Computed values

gaseous NH2F⁻ (doublet, in loosely held pieces, anion of: fluoroamine) was studied in ωB97X-D3(BJ), where its shortest N-H distance equals 1.029 Å and its N-F distance equals 2.639 Å.